BaSrTaNbO6 [No. 216] was studied in PBEsol (remark: doubtful: the cell and its end members may not have kept one structure), where its E_mix (ref. Ba2TaNbO6 and Sr2TaNbO6, both Fm-3m) equals 3.708 meV/atom.